Li9PN2 (#166)
functional: optB88-vdW
remark: doubtful: it includes the strain energy of another functional's geometry
ΔE_mix vs. P6/mmm Li3N and P6/mmm Li3P: 55.12 meV atom⁻¹